{"compound": "ordered In₀.₂₅Ga₀.₂₅Al₀.₅Sb", "space_group": "No. 156", "system": "biaxial ε∥ = -1%, (0001) plane", "method": "PBE+D2", "remark": "doubtful: the gap is so narrow that the bands may be crossed or inverted", "computed minimum vertical band gap [eV]": 0.083}
{"compound": "ordered Sn₀.₅GeSi₁.₅N₄", "space_group": "No. 12", "system": "ε_[100] = +3.6%, uniaxial", "method": "PET-OMat-S (machine-learned potential)", "cell volume per atom [Å³ per atom]": 10.1}